Formula & System & Functional & Energy of the broken-symmetry S = 0 state relative to the S = 1 state [kJ/mol] & Energy of the S = 0 state relative to the S = 1 state [kJ/mol] & Energy of the S = 2 state relative to the S = 1 state [kJ/mol] & Energy of the S = 3 state relative to the S = 1 state [kJ/mol] \\
\hline
gaseous Mo2Cl10 & from the crystal with space group C2/m, 3 formula units per primitive cell & r2SCAN on an unrelaxed geometry taken from a crystal & 1.0 & 76 & 183 & 363 \\